Computed values

Q: What does r2SCAN give for CaLaPt<sub>8</sub>B<sub>2</sub> (P6/mmm, hexagonal)?
A: The ħω_p (intraband, unscreened) is 3.94 eV, the unscreened plasma energy (minimum over polarisation directions) is 3.41 eV, the ħω of the lowest plasmon is 21.55 eV, the plasmonic FOM (−Re ε/Im ε) at 633 nm is 0.16, the α<sub>s</sub> (opaque sample) is 41 % and the VLT (10 nm film) is 27 %.

Q: What does r2SCAN give for Dy<sub>4</sub>Ni<sub>10</sub>Ga<sub>21</sub> (C2/m, monoclinic)?
A: The formation energy from the elements is -0.54 eV/atom.